Simulation summary

Crystal & Symmetry & Case & Method & Remark & Result & measured \\
\hline
L12 MnPd₃ & - & - & PBEsol & - & elastic constant C11 233.0 GPa; elastic constant C12 159.4 GPa; elastic constant C44 101.7 GPa; Poisson's ratio (Hill average) 0.336; longitudinal speed of sound in a polycrystal 5.023 km/s; transverse speed of sound in a polycrystal 2.495 km/s & - \\
AlBNSb & R3m, No. 160 & - & PET-MAD-S 1.6 (machine-learned potential) & - & elastic constant C11 114.5 GPa; elastic constant C12 108.8 GPa; elastic constant C13 17.73 GPa; elastic constant C33 84.60 GPa; elastic constant C44 -32.85 GPa & - \\
LiTaN₂ & R-3m, No. 166 & - & MACE-MPA-0+D3(BJ) (machine-learned potential) & - & elastic constant C11 332.6 GPa; elastic constant C12 94.14 GPa; elastic constant C13 36.23 GPa; elastic constant C33 292.6 GPa; elastic constant C44 -25.48 GPa & - \\
Ag2AuIn & Fm-3m & - & PET-OMat-S (machine-learned potential) & - & elastic constant C11 82.47 GPa; elastic constant C12 92.08 GPa; elastic constant C44 44.73 GPa & - \\
lithium aluminate (LiAlO₂) & R-3m, No. 166 & - & PBE & doubtful: the cell is unstable against strain in DFT & elastic constant C11 275.6 GPa; elastic constant C12 75.50 GPa; elastic constant C13 28.97 GPa; elastic constant C33 411.1 GPa; elastic constant C44 -38.17 GPa & - \\
Cu₃NiAl₄ & R3, No. 146 & - & EAM (force field) & - & elastic constant C11 110.5 GPa; elastic constant C12 101.7 GPa; elastic constant C13 85.45 GPa; elastic constant C33 106.6 GPa; elastic constant C44 6.22 GPa & - \\
CdGeCO & P3m1, No. 156 & - & MACE-MPA-0 (machine-learned potential) & - & elastic constant C11 73.79 GPa; elastic constant C12 117.3 GPa; elastic constant C13 84.09 GPa; elastic constant C33 199.7 GPa; elastic constant C44 24.11 GPa & - \\
Zr₂SnHfO₈ & I-42m, No. 121 & lattice fixed to that of Zr₂SnGeO₈ & MACE-MPA-0 (machine-learned potential) & - & elastic constant C11 471.3 GPa; elastic constant C12 157.9 GPa; elastic constant C13 117.4 GPa; elastic constant C33 321.0 GPa; elastic constant C44 34.20 GPa & - \\
β-NiZn & Pm-3m & - & PET-OMat-S (machine-learned potential) & - & elastic constant C11 139.9 GPa; elastic constant C12 154.7 GPa; elastic constant C44 105.8 GPa & - \\
NiAl₂ & I4/mmm, No. 139 & - & MACE-MPA-0 (machine-learned potential) & - & elastic constant C11 131.8 GPa; elastic constant C12 133.8 GPa; elastic constant C13 124.4 GPa; elastic constant C33 196.0 GPa; elastic constant C44 96.59 GPa & - \\
Ir3Si & Pm-3m & on the lattice of Ni3Si & SevenNet-l3i5 (machine-learned potential) & - & elastic constant C11 -3.37 GPa; elastic constant C12 -4.76 GPa; elastic constant C44 311.2 GPa & - \\
PbGeBr6 & P312 & - & rev-vdW-DF2 & - & elastic constant C11 16.71 GPa; elastic constant C12 10.40 GPa; elastic constant C13 1.90 GPa; elastic constant C33 18.15 GPa; elastic constant C44 0.49 GPa & - \\
α-tin & Fd-3m, No. 227 & - & CHGNet 0.3.0 (machine-learned potential) & - & elastic constant C11 38.14 GPa; elastic constant C12 44.76 GPa; elastic constant C44 -9.76 GPa & C11 = 69 GPa (gray tin, 300 K), C12 = 29.3 GPa (semiconducting form), C44 = 36.2 GPa (gray tin, 300 K) \\
dhcp lanthanum & - & P63/mmc starting geometry & CHGNet 0.3.0 (machine-learned potential) & - & elastic constant C11 14.84 GPa; elastic constant C12 30.24 GPa; elastic constant C13 14.02 GPa; elastic constant C33 30.09 GPa; elastic constant C44 2.42 GPa; energy relative to the hcp structure 0.00 meV/atom & - \\
Pd₂AuHg & Fm-3m, No. 225 & - & LDA & doubtful: the cell is unstable against strain in DFT & elastic constant C11 164.1 GPa; elastic constant C12 195.4 GPa; elastic constant C44 99.13 GPa & - \\
Si₅C₃Ge₂ & P3m1, No. 156 & - & PET-MAD-S 1.6 (machine-learned potential) & - & elastic constant C11 222.0 GPa; elastic constant C12 73.41 GPa; elastic constant C13 68.32 GPa; elastic constant C33 234.4 GPa; elastic constant C44 -37.64 GPa & - \\
lanthanum lutetium oxide (LaLuO₃) & P3m1, No. 156 & - & PBE+D3 & - & elastic constant C11 211.8 GPa; elastic constant C12 145.1 GPa; elastic constant C13 78.74 GPa; elastic constant C33 115.3 GPa; elastic constant C44 68.76 GPa & - \\
fcc tungsten & - & - & WC & doubtful: the cell is unstable against strain in DFT & elastic constant C11 91.69 GPa; elastic constant C12 403.3 GPa; elastic constant C44 -119.8 GPa & - \\
RbInH₄ & I-4m2, No. 119 & - & MACE-MPA-0+D3(BJ) (machine-learned potential) & - & elastic constant C11 15.82 GPa; elastic constant C12 16.49 GPa; elastic constant C13 7.79 GPa; elastic constant C33 31.63 GPa; elastic constant C44 -1.00 GPa & - \\
SnCdO₂ & P4mm, No. 99 & - & optB88-vdW & doubtful: the cell is unstable against strain in DFT & elastic constant C11 51.86 GPa; elastic constant C12 66.21 GPa; elastic constant C13 21.16 GPa; elastic constant C33 29.02 GPa; elastic constant C44 -1.20 GPa & - \\
AsGaAl₂N₄ & P-42m, No. 111 & - & SevenNet-l3i5 (machine-learned potential) & - & elastic constant C11 199.1 GPa; elastic constant C12 123.1 GPa; elastic constant C13 121.8 GPa; elastic constant C33 193.2 GPa; elastic constant C44 -105.6 GPa & - \\
scandium oxide (Sc₂O₃) & R-3m, No. 166 & lattice fixed to that of V₂O₃ & PBEsol & - & elastic constant C11 58.58 GPa; elastic constant C12 -8.23 GPa; elastic constant C13 -4.32 GPa; elastic constant C33 33.92 GPa; elastic constant C44 -14.77 GPa & - \\
WSnS₄ & P-3m1, No. 164 & - & PBE+D3(BJ) & - & elastic constant C11 189.1 GPa; elastic constant C12 56.76 GPa; elastic constant C13 8.16 GPa; elastic constant C33 49.22 GPa; elastic constant C44 -0.04 GPa & - \\
Na2O & Pn-3m & on the lattice of Ag2O & PBE & - & elastic constant C11 40.11 GPa; elastic constant C12 54.82 GPa; elastic constant C44 11.11 GPa & - \\
Pt5Co4Pd & P4/m & - & MACE-MPA-0 (machine-learned potential) & - & elastic constant C11 182.7 GPa; elastic constant C12 253.6 GPa; elastic constant C13 174.7 GPa; elastic constant C33 360.8 GPa; elastic constant C44 93.40 GPa & - \\
bcc aluminum & - & - & MACE-MPA-0 (machine-learned potential) & doubtful: the cell is unstable against strain in DFT & elastic constant C11 34.02 GPa; elastic constant C12 85.34 GPa; elastic constant C44 33.54 GPa & - \\
Li₂BaI₄ & P-42m, No. 111 & - & PET-OMAD-S (machine-learned potential) & - & elastic constant C11 13.58 GPa; elastic constant C12 6.95 GPa; elastic constant C13 9.84 GPa; elastic constant C33 26.55 GPa; elastic constant C44 -2.05 GPa & - \\
NdCoAuSi3 & P-6m2 & - & MACE-MPA-0 (machine-learned potential) & not the ground state & elastic constant C11 78.77 GPa; elastic constant C12 155.3 GPa; elastic constant C13 83.65 GPa; elastic constant C33 241.8 GPa; elastic constant C44 12.97 GPa & - \\
pyrite-type PdS2 & Pa-3 & - & r2SCAN & doubtful: the cell is unstable against strain in DFT & elastic constant C11 87.19 GPa; elastic constant C12 110.8 GPa; elastic constant C44 35.61 GPa & - \\
YIr & Pm-3m & on the lattice of LuIr & rVV10 & doubtful: differences from other cells or methods may come from unequal k-meshes, smearings or other settings & elastic constant C11 88.54 GPa; elastic constant C12 207.5 GPa & - \\
W₅HfCN₅ & P3m1, No. 156 & - & PET-OMAD-S (machine-learned potential) & - & elastic constant C11 382.0 GPa; elastic constant C12 310.1 GPa; elastic constant C13 190.3 GPa; elastic constant C33 387.2 GPa; elastic constant C44 -4.27 GPa & - \\
In₂AlN₂As & P3m1, No. 156 & - & r2SCAN & doubtful: the cell is unstable against strain in DFT & elastic constant C11 146.3 GPa; elastic constant C12 79.64 GPa; elastic constant C13 5.69 GPa; elastic constant C33 21.76 GPa; elastic constant C44 -30.53 GPa & - \\